Simulation summary

## InGaAl2N4 (space group Pm)
PBE+D3 results
computed largest gap near E_F: 1.786 eV
computed HOMO-LUMO energy gap ΔE_HL: 1.786 eV

## AlGa3P4 (space group P-43m)
MS2 results
heat of formation: -0.50 eV atom⁻¹

## GaIn3O6 (space group Cm)
MACE-MPA-0 (machine-learned potential) results
heat of formation: -1.75 eV atom⁻¹

## KInS2 (space group R-3m), (11-20) face, 7.9 Å slab
PBEsol results
remark: doubtful: it includes the strain energy of another functional's geometry
specific surface energy: 0.31 J m⁻²